DFT results

Calculations on MoBa2N2 (space group C2/m, #12) with r2SCAN yield a net magnetization of 0.00 μ_B/atom. Calculations on Li2BiO5I (space group Pnnm, #58) with r2SCAN+rVV10 yield a net magnetization of 0.00 μ_B/atom.